DFT results

hexagonal 4H-SiC with Al at a doping level of 10^20.7 cm⁻³ (growth conditions: 1550 °C, anion share 1) by VASP (PBEsol) => log₁₀(p/cm⁻³) 20.70, acceptor ionization energy 0.160 eV, log10 concentration at the solubility limit (at./cm³) 20.07, dopant supersaturation 0.517 eV
orthorhombic BaPtZn(101) surface in Pnma by r2SCAN+rVV10 => work function Φ 2.14 eV
trigonal BaGaGeH in P3m1 by HSE06 => computed E_gap 0.95 eV
orthorhombic Li2CdCl4 in Cmmm by evGW0 => computed E_gap 7.02 eV